First-principles data

A Be-on-Si substitution in 4H-SiC (4H polytype, charge -1, spin 1/2, on the hexagonal site of Si, about Cs symmetry, nucleus: Si with 4 C at 1.85 to 1.90 Å, 1.85 Å from the atom with the most spin, mean of 2 alike) was studied in PBEsol on HSE06 geometries (remark: the isotropic part lacks core polarization), where its isotropic ²⁹Si hyperfine parameter A_iso equals 17.6 MHz and its ²⁹Si anisotropic hyperfine parameter b (with A∥ = a + 2b) equals 0.31 MHz.